{"formula": "Ba2CaZr3O9 (barium calcium zirconium oxide)", "sg": "Cmmm", "xc": "LDA", "average electron effective mass [m0]": 0.48}
{"formula": "YGaAl4N6 (yttrium gallium aluminum nitride)", "sg": "Cm", "case": "+1% (001) biaxial strain", "xc": "rev-vdW-DF2", "average electron effective mass [m0]": 0.29}
{"formula": "SrPbTi2O6 (strontium lead titanium oxide)", "sg": "P4/mmm", "case": "ε_biax = +2.4% in the (001) plane, all other strains zero", "xc": "RPBE", "remark": "doubtful", "average electron effective mass [m0]": 0.69}
{"formula": "TiSiC2", "sg": "R3m", "xc": "PBEsol", "remark": "doubtful", "average electron effective mass [m0]": 0.76}
{"formula": "BaCaTi2O6", "sg": "Amm2", "case": "-1% biaxial strain in the (001) plane", "xc": "TASK", "average electron effective mass [m0]": 0.85}
{"formula": "BiFe2AlO6 (bismuth iron aluminum oxide)", "sg": "R3", "case": "-1.6% (0001) biaxial strain", "xc": "SCAN", "remark": "doubtful", "average electron effective mass [m0]": 1.82}
{"formula": "Mg3SeTe2", "sg": "C222", "xc": "r²SCAN", "average electron effective mass [m0]": 0.19}
{"formula": "Pb2ZrTiO6 (lead zirconium titanium oxide)", "sg": "Fm-3m", "xc": "PBEsol", "remark": "doubtful", "average electron effective mass [m0]": 0.71}
{"formula": "Cd5Se2Te3", "sg": "I-4m2", "xc": "PBEsol", "average electron effective mass [m0]": 0.05}
{"formula": "Sr2HgB2O6", "sg": "R-3m", "xc": "r²SCAN", "average electron effective mass [m0]": 0.38}
{"formula": "Sn2ZrHfO6 (tin zirconium hafnium oxide)", "sg": "Pmm2", "case": "keeping the Ge2ZrHfO6 lattice", "xc": "r²SCAN", "average electron effective mass [m0]": 0.32}
{"formula": "Sn2GeSiO8", "sg": "I-4", "xc": "PBEsol", "average electron effective mass [m0]": 0.21}